Simulation summary

r2SCAN run on ordered LaGa3.5Al0.5 (P-4m2, tetragonal) finished: hyperbolic bandwidth = 0.00 eV, avg. Im ε_inter for λ from 800 to 2500 nm = 53